{"formula": "Zn(C6H18N4)(H2O)2²⁺ (aq)", "case": "octahedral, singlet, ligand bound by 4 amine N; ligand, in any protonation state: triethylenetetramine", "xc": "B3LYP-D4/C-PCM with 12 explicit outer waters", "Zn–N(ligand amine) distance (mean) [Å]": 2.153, "mean bond length ⟨Zn–O_w⟩ [Å]": 2.300, "number of solute–outer water hydrogen bonds with the solute as donor": 7, "count of accepted hydrogen bonds from outer-sphere water": 2}